Simulation summary

Sr2Zn3Sn [Fmmm] was studied in r2SCAN, where its reflectance dip wavelength equals 440 nm and its reflectance at the dip minimum equals 32 %.
Within r2SCAN, PdPtAgSn [F-43m] is found to have a reflectance dip wavelength of 430 nm and a reflectance at the dip minimum of 26 %.
Ca2HfPt4Si3 [P-4m2] was studied in r2SCAN, where its reflectance dip wavelength equals 520 nm and its reflectance at the dip minimum equals 39 %.
BaAg2Al [R-3m] was studied in r2SCAN, where its reflectance dip wavelength equals 400 nm and its reflectance at the dip minimum equals 22 %.